Computed values

With time-dependent r²SCAN, we obtain for Re2RuOs (space group P-6m2) an energy of the dominant peak in the electron energy-loss spectrum from time-dependent DFT of 29.8 eV.
With GGA-PBEsol, we obtain for CoBe8Ga (space group R3m) a ΔE_f of -0.07 eV atom⁻¹.
Calculations on InGeAsS (space group P3m1) with HSE yield a computed energy band gap of 1.14 eV.
Calculations on MnFe2Co(110) surface (space group F-43m) with r²SCAN yield a specific surface energy of 2.22 J/m^2.